* gas-phase dissociation ZnEt(nBu) → ZnEt + nBu: PBE0-D3(BJ)//ωB97X-D3(BJ) (remark: not checked against measurements) bond dissociation energy at 0 K 2.73 eV
* clean NiSi(010) (Pnma setting, b the shortest axis), C atom (bonded to 2 H, C and Ga; one of 2 alike) of intact adsorbed GaEt3, θ = 0.89 nm⁻²: r²SCAN ΔSCF on r²SCAN+rVV10 geometries (remark: not checked against measurements; the thin slab distorts; the surface is metastable, as it has a lower form; partly dissociated, with a bond stretched by over 18%; at best metastable, as a reacted form is lower) core-level C 1s binding-energy shift (relative to C bonded to 2 H, C and Ga in gaseous GaEt3, after adding the adsorbate-free surface's work function) -1.38 eV, initial-state part of the C 1s shift (relative to C bonded to 2 H, C and Ga in gaseous GaEt3, after adding the adsorbate-free surface's work function) 0.63 eV, final-state (screening) part of the C 1s shift (relative to C bonded to 2 H, C and Ga in gaseous GaEt3, after adding the adsorbate-free surface's work function) -2.01 eV
* α-aluminum oxide (R-3c), Pd atom occupying an Al lattice site, charge -3, atom: Pd with 3 O at 2.10 Å, part of the defect: r²SCAN ΔSCF (remark: such values missed their lab check, which had only other elements) Pd 3d BE shift referenced to the palladium-on-aluminum defect with charge +1 -9.93 eV, initial-state Pd 3d binding-energy shift with respect to the Pd_Al defect with charge +1 -10.99 eV, core-hole screening contribution to the Pd 3d binding-energy shift with respect to substitutional Pd_Al with charge +1 1.06 eV
* amorphous InGaZnO4, O atom (bonded to 1 In and 3 Zn; 3.10 Å from the defect) at an O vacancy (charge 0; the missing O was bonded to 1 Ga and 3 Zn; nearest metals Zn at 1.7 Å, Zn at 1.8 Å, Ga at 1.8 Å, Zn at 2.6 Å and In at 3.4 Å): LAK on r²SCAN geometries (remark: such values missed their lab check; a learned potential made the glass) NQCC C_Q for ¹⁷O -1.73 MHz
* gas-phase reaction SiCl3(CH2CH2CH3) + Si(NH2)4 → SiCl2(NH2)(CH2CH2CH3) + SiCl(NH2)3, second reactant: a molecular model of an amino group; surface modeled: silicon nitride: ωB97M-V//ωB97X-D3(BJ) (remark: not checked against measurements; part of the path wasn't followed, so the barrier may be higher) Δ‡H at 298 K (singlet PES, referenced to separated reactants) 63.0 kJ mol⁻¹
* m-hafnia, B interstitial, charge state -1, C1 symmetry: RPBE at r²SCAN's lattice bond length r(B–O) in the defect centre 1.416 Å
* gas-phase dissociative ionization e⁻ + Se(OH)(OEt) → Se(OEt)⁺ + OH + 2 e⁻: PBE0-D3(BJ)//ωB97X-D3(BJ) (remark: not checked against measurements) thermodynamic energy threshold E_thr at 0 K 11.28 eV
* Cu (111), bare, reaction Ru(EtCp)2 → C14H17Ru* + H* (by C-H scission; Ru(EtCp)2 = bis(ethylcyclopentadienyl)ruthenium) at a full inhibitor layer of 1-octanethiol (bound by OctSH → C8H17S* + ½ H2; 6.1 per nm²), 1.48 nm² surface unit cell: rev-vdW-DF2//r²SCAN+rVV10 (remark: not checked against measurements; a structure isn't fully relaxed; a surface atom is drawn up, over an unknown barrier; from a constrained structure, not a true saddle) ΔE‡ relative to the separated reactants 9.23 eV, transition-state energy relative to the adsorbed state 9.66 eV, ΔETS, inhibited minus uninhibited surface, each at its best site 8.89 eV
* gaseous ReMe, name: methylrhenium: PBE0-D3(BJ)//ωB97X-D3(BJ) VIE 6.91 eV
* Ni3Sn-type Ni3Zr, at the r2SCAN equilibrium geometry: r²SCAN + spin-orbit coupling resistivity–mean free path product for transport along a, constant-λ approximation 49.8 ×10⁻¹⁶ Ω m², ρ₀λ product along c (constant mean free path approximation) 18.4 ×10⁻¹⁶ Ω m², product of bulk resistivity and electron mean free path ρ0λ (constant λ, conductivity averaged over directions) 31.8 ×10⁻¹⁶ Ω m²
* wurtzite GaN:Hf with 18.8% cation-site substitution and 6.25% of cation sites vacant for charge compensation, σ = 0, monodomain, single SQS configuration, Ga36Hf9N48: DFT (LDA) (remark: the same calculation in r2SCAN+rVV10 missed its lab check; functionals disagree widely) piezo coefficient d33 11.4 pm/V, d33,f (clamped film, along c) 6.97 pm/V
* otherwise hydrogen-covered silicon (001)-(2×1) surface with SB steps in the rebonded configuration, reaction CH3* + H* → CH4(g) (recombinative desorption) at two neighbouring rebonded atoms at a step's foot (Si-CH3 and Si-H), surface cell area 4.73 nm²: RPBE//r²SCAN+rVV10 (remark: r2SCAN+rVV10 missed its lab check on barriers; a state with two lone dangling bonds may have a lower, spin-polarized form) activation energy 2.90 eV, Eb,rev referenced to the adsorbed products 1.10 eV